Calculated properties

Q: What does DFT-r2SCAN give for a 2D slab of PbO (remark: doubtful: two programs disagree under PBEsol)?
A: The ionization energy is 5.1 eV.

Q: What does DFT-PBE give for AuAg₂In₃ (#38) (under uniaxial strain of +2% in the [100] direction)?
A: The DOS within ~0.2 eV of EF is 0.292 states/eV per atom.

Q: What does MACE-MPA-0 (machine-learned potential) give for Ca3VCAs2 (P-6m2)?
A: The mean atomic volume is 22 A^3/atom.

Q: What does HSE06@PBE give for diamond (C) ((001)-plane biaxial strain: +2%, cell clamped out of plane)?
A: The computed electronic band gap is 4.6 eV.
When unstrained C (diamond, Fd-3m) is measured, the band gap is 5.48 eV (CVD).